Within PET-OMAD-S (machine-learned potential), Ta2NbGe6 [C222] is found to have a lowest optical phonon at the zone centre (negative if imaginary) of 101.6 cm⁻¹.
In₂GaAlSb₄ [Cm] was studied in PET-OMAD-S+D3(BJ) (machine-learned potential), where its lowest optical phonon at the zone centre (negative if imaginary) equals 31.57 cm⁻¹.
Within PBEsol, RuNiSi2 [P21] is found to have a lowest optical phonon at the zone centre (negative if imaginary) of 144.6 cm⁻¹.
RuRh2CoAl4 [P4mm] was studied in PET-OMat-S (machine-learned potential), where its lowest optical phonon at the zone centre (negative if imaginary) equals 95.97 cm⁻¹.
TiPtSi₂ [Pmn2₁] was studied in PET-MAD-S 1.6 (machine-learned potential), where its lowest optical phonon at the zone centre (negative if imaginary) equals 83.64 cm⁻¹.
Within MACE-MPA-0 (machine-learned potential), PdNiGe2 [Pmn21] is found to have a lowest optical phonon at the zone centre (negative if imaginary) of 78.09 cm⁻¹.
KEuAu2Al2 [Cm] was studied in MACE-MPA-0 (machine-learned potential), where its lowest optical phonon at the zone centre (negative if imaginary) equals 48.75 cm⁻¹.
Within MACE-MPA-0 (machine-learned potential), GaAlNP [R3m] is found to have a lowest optical phonon at the zone centre (negative if imaginary) of 109.8 cm⁻¹.
LiZrSiP [P4/nmm] was studied in PET-OMat-S (machine-learned potential), where its lowest optical phonon at the zone centre (negative if imaginary) equals 121.0 cm⁻¹.
Mo2S3Te [Cm] was studied in PET-OMat-S+D3(BJ) (machine-learned potential), where its lowest optical phonon at the zone centre (negative if imaginary) equals 72.49 cm⁻¹.
Within SevenNet-0 (machine-learned potential), BaFe₂PAs [I4mm] is found to have a lowest optical phonon at the zone centre (negative if imaginary) of 71.55 cm⁻¹.
Tl₃Br₂I [P6̄m2] was studied in PBEsol, where its lowest optical phonon at the zone centre (negative if imaginary) equals 28.97 cm⁻¹, its mean electronic relative permittivity equals 5.630 and its long-wavelength refractive index (mean over directions) equals 2.373.